DFT results

Q: What does r2SCAN+rVV10 give for a vacuum-separated ZrO2 (110) slab containing 8 cation layers and constructed from the monoclinic structure (space group P21/c) (1 × 3 O removed and 1 × 2 N added per 39 Å² of each surface) (remark: not checked against measurements; the k-mesh can miss a band edge)?
A: The electron affinity from the bulk CBM, averaged over both surfaces is 1.75 eV.

Task: estimate the r2SCAN+rVV10 result for a free-standing (111) film of 5 cation layers cut from monoclinic (P21/c) Hf0.5Zr0.5O2 (Hf and Zr in alternate planes, in-plane lattice relaxed, with areas as cut, bare) (remark: not checked against measurements; the k-mesh can miss a band edge).
Answer: electron affinity from the bulk CBM, averaged over both surfaces 2.99 eV

Task: estimate the r2SCAN+rVV10 result for a free-standing (111) film of 3 cation layers cut from polar orthorhombic (Pca21) HfO2 (polar axis c, with 4 H2O taken up on each face and 1 × (H⁺ taken off on the positive face and H⁺ added on the negative face) per 45 Å² cell) (remark: not checked against measurements; some molecules are loosely bound and turn easily; sensitive to the arrangement of H; the k-mesh can miss a band edge).
Answer: Eea relative to the bulk conduction-band edge (positively polarised face) 1.22 eV and bulk-referenced electron affinity (negative polarization face) 0.34 eV